DFT results

pyrite-type NiAs2 (space group Pa-3) by PBE => theoretical density 7.113 g cm⁻³, nearest-neighbor distance averaged over all atoms 2.406 Å, unit-cell parameter a 5.796 Å, average nearest-neighbor distance at the 6-coordinate Ni site 2.406 Å [experiment: density 7.24 g/cm³ (pyrite, 298 K), a = 5.763 Å (pyrite, 298 K)]
ThGa2 (space group I41/amd), +0.8% biaxial strain in the (001) plane by r²SCAN => strain component in the direction normal to (001) -0.425 %